{"compound": "Al4P3As", "space_group": "Amm2", "method": "WC", "enthalpy of formation [eV per atom]": -0.6}
{"compound": "In3V3As8", "space_group": "Pm", "method": "DFT (PBE)", "remark": "doubtful", "enthalpy of formation [eV per atom]": 0.0}
{"compound": "ScCo6As4", "space_group": "P-6m2", "method": "DFT (PBE)", "enthalpy of formation [eV per atom]": -0.4}
{"compound": "LiFeTiO4", "space_group": "Imma", "method": "PBE+U", "enthalpy of formation [eV per atom]": -2.6}
{"compound": "ordered Sn0.5Ge0.5", "space_group": "P3m1", "method": "DFT (PBEsol)", "enthalpy of formation [eV per atom]": 0.1}
{"compound": "Ni2OTe", "space_group": "P21/m", "method": "DFT (PBE)", "enthalpy of formation [eV per atom]": -0.2}
{"compound": "SeS", "space_group": "C2", "system": "ordered C2 structure with 100% unlike-atom pairs", "method": "r2SCAN+D3(BJ)", "remark": "doubtful: it includes the strain energy of another functional's geometry", "enthalpy of formation [eV per atom]": 0.0}
{"compound": "ZrSiO4", "space_group": "Cmmm", "measured": "ZrSiO4 (phase not stated): formation enthalpy -2033 kJ/mol (298 K)", "method": "MACE-MPA-0 (machine-learned potential)", "enthalpy of formation [eV per atom]": -3.0}
{"compound": "ordered Mg0.2Cd0.2Zn0.6Se", "space_group": "R3m", "method": "PET-OMat-S (machine-learned potential)", "enthalpy of formation [eV per atom]": -0.8}
{"compound": "Cs2Pb2F3Br3", "space_group": "Pmm2", "method": "DFT (PBEsol)", "enthalpy of formation [eV per atom]": -1.9}
{"compound": "IrNiCu2Al4", "space_group": "Pmmm", "method": "DFT (PBE)", "enthalpy of formation [eV per atom]": -0.5}
{"compound": "Ga2ScAlO6", "space_group": "P4/mmm", "method": "SevenNet-0 (machine-learned potential)", "enthalpy of formation [eV per atom]": -1.5}
{"compound": "ScCu4Al8", "space_group": "I4/mmm", "method": "rev-vdW-DF2", "enthalpy of formation [eV per atom]": -0.3}
{"compound": "Cu2NF", "space_group": "P-4m2", "method": "DFT (PBE)", "remark": "doubtful: it includes the strain energy of another functional's geometry", "enthalpy of formation [eV per atom]": -0.1}
{"compound": "Ba2HfZrO6", "space_group": "Fm-3m", "method": "DFT (PBEsol)", "enthalpy of formation [eV per atom]": -3.5}
{"compound": "K2BiSbTe4", "space_group": "C2/m", "method": "r2SCAN meta-GGA", "remark": "doubtful: it includes the strain energy of another functional's geometry", "enthalpy of formation [eV per atom]": -0.7}
{"compound": "Sc6InN7", "space_group": "R-3m", "method": "DFT (PBE)", "enthalpy of formation [eV per atom]": -1.6}
{"compound": "Cd2LaSbO6", "space_group": "R-3", "method": "revTPSS", "remark": "doubtful: it includes the strain energy of another functional's geometry", "enthalpy of formation [eV per atom]": -1.8}
{"compound": "YGaAl2N4", "space_group": "Pmmm", "method": "DFT (PBEsol)", "enthalpy of formation [eV per atom]": -0.9}
{"compound": "Ni6BSi2", "space_group": "P-62m", "method": "DFT (PBEsol)", "enthalpy of formation [eV per atom]": -0.5}
{"compound": "Al2O3", "space_group": "P-4m2", "measured": "Al2O3 (rhombohedral, R-3c): formation enthalpy -1675.7 kJ/mol, or -3.4735 eV/atom (298 K)", "method": "DFT (PBEsol)", "enthalpy of formation [eV per atom]": -2.4}
{"compound": "CoAl", "space_group": "P63/mmc", "system": "spins ferromagnetic", "measured": "CoAl (Pm-3m): formation enthalpy -110 kJ/mol, or -0.56 eV/atom", "method": "DFT-LDA", "enthalpy of formation [eV per atom]": -0.3}
{"compound": "BiSbSe3", "space_group": "Cm", "method": "r2SCAN meta-GGA", "remark": "doubtful: it includes the strain energy of another functional's geometry", "enthalpy of formation [eV per atom]": -0.3}
{"compound": "Hf4S5Te3", "space_group": "Cm", "method": "PBE+SOC", "remark": "doubtful: it includes the strain energy of another functional's geometry", "enthalpy of formation [eV per atom]": -1.3}